According to ωB97M-V//ωB97X-D3(BJ), dissociative electron attachment to gas-phase SeO(OH) yielding O⁻ and Se(OH) (remark: not checked against measurements) has a 0 K thermochemical limit for the reaction of 2.57 eV.
According to ωB97M-V//ωB97X-D3(BJ), the gas-phase electron-impact dissociative ionization e + SiHClI₂ → SiHClI⁺ + I + 2e (remark: not checked against measurements) has a 0 K thermochemical limit for the reaction of 10.52 eV.
According to CCSD(T)//ωB97X-D3(BJ), the gas-phase dissociative electron attachment e⁻ + GaMe2(nPr) → GaMe2 + nPr⁻ (remark: not checked against measurements) has a 0 K thermochemical limit for the reaction of 3.16 eV.
According to r²SCAN-D4//ωB97X-D3(BJ), the gas-phase ion-pair formation e⁻ + InMe(NCO) → In(NCO)⁻ + CH3⁺ + e⁻ (remark: not checked against measurements) has a 0 K thermochemical limit for the reaction of 10.07 eV.